DFT results

Calculations on the 121Sb Mössbauer spectrum of AlGa4Sb5 (R3m, no. 160) with r2SCAN+rVV10 yield an average isomer shift relative to InSb of 0.88 mm/s.
Calculations on the 121Sb Mössbauer spectrum of AcSb5O12 (R-3m) with r2SCAN meta-GGA yield an average isomer shift relative to InSb of 3.49 mm/s.
Calculations on the 121Sb Mössbauer spectrum of Sc4Sb2AsTe (P2/m, no. 10) with r2SCAN meta-GGA yield an average isomer shift relative to InSb of 1.39 mm/s.
Calculations on the 121Sb Mössbauer spectrum of La8Si3Sb3 (C2, no. 5) with r2SCAN+rVV10 yield an average isomer shift relative to InSb of 1.19 mm/s.
With r2SCAN+rVV10, we obtain for the 121Sb Mössbauer spectrum of Ba8Sb5H (I-4, no. 82) an average isomer shift relative to InSb of 1.17 mm/s.
With r2SCAN+rVV10, we obtain for the 121Sb Mössbauer spectrum of La4Sb3Se (P2/c, no. 13) an average isomer shift relative to InSb of 1.11 mm/s.
Calculations on the 121Sb Mössbauer spectrum of Hf5Zr5Sb6 (Amm2) with r2SCAN meta-GGA yield an average isomer shift relative to InSb of 2.32 mm/s.
Calculations on the 121Sb Mössbauer spectrum of Sr2Sb2S5 (P2_1/c, no. 14) with r2SCAN+rVV10 yield an average isomer shift relative to InSb of -4.06 mm/s.
Calculations on the 121Sb Mössbauer spectrum of super-Cmcm indium antimonide with r2SCAN+rVV10 yield an average isomer shift relative to InSb of -1.33 mm/s.
With r2SCAN meta-GGA, we obtain for the 121Sb Mössbauer spectrum of RhCo3Sb4 (P2/m, no. 10) an average isomer shift relative to InSb of 1.13 mm/s.
Calculations on the 121Sb Mössbauer spectrum of β-antimony telluride (C2/m, no. 12) with r2SCAN+rVV10 yield an average isomer shift relative to InSb of -5.11 mm/s.
Calculations on the 121Sb Mössbauer spectrum of Ca2Pt4InSb3 (P-4m2) with r2SCAN meta-GGA yield an average isomer shift relative to InSb of 1.68 mm/s.
With r2SCAN meta-GGA, we obtain for the 121Sb Mössbauer spectrum of Ag12Ba2Sb7 (P-3, no. 147) an average isomer shift relative to InSb of -0.19 mm/s.
Calculations on the 121Sb Mössbauer spectrum of Ni12FeSb3 (P4/mmm, no. 123) with r2SCAN meta-GGA yield an average isomer shift relative to InSb of 3.05 mm/s.
Calculations on the 121Sb Mössbauer spectrum of Pd2CaSb2 (P4/nmm, no. 129) with r2SCAN meta-GGA yield an average isomer shift relative to InSb of 0.29 mm/s.
Calculations on the 121Sb Mössbauer spectrum of MnV3Sb2(PO4)6 (P1) with r2SCAN meta-GGA yield an average isomer shift relative to InSb of -7.41 mm/s.